DFT results

Crystal  Symmetry  System  Functional  Remark  Result
monoclinic ZrO2  P2_1/c  La atom occupying a Zr lattice site, charge +1, spin 1, about C1 symmetry, nucleus: Zr with 7 O at 2.03 to 2.45 Å, 2.06 Å from the atom with the most spin  DD-PBE0 on HSE06 geometries  a lower, rearranged state exists  ⁹¹Zr nuclear quadrupole coupling constant (NQCC) 28.9 MHz; Voronoi spin population of the atom -0.015 electrons
HfZrO4  Pc  Al atom occupying a Hf lattice site neighboring a vacancy on the O sublattice, polar orthorhombic phase, Hf and Zr in alternate (001) planes, charge 0, spin 1/2, on the O site with 2 Hf and 2 Zr at a mean 2.19 Å, about C1 symmetry, nucleus: Zr with 6 O at 2.04 to 2.28 Å, 3.45 Å from the atom with the most spin  HSE06  not checked against measurements  ⁹¹Zr nuclear quadrupole coupling constant (NQCC) 48.8 MHz; asymmetry parameter of the electric-field-gradient (EFG) tensor 0.62